DFT (PBEsol) predicts that an isolated Pd adatom on the (101) surface of α-cristobalite SiO₂ carrying 4.9 F atoms per nm² (unreacted with the surface) (remark: the same calculation in r2SCAN+rVV10 missed its lab check; an atom lies within the surface) has an E_bind vs. free atom (> 0 if bound) of 0.93 eV.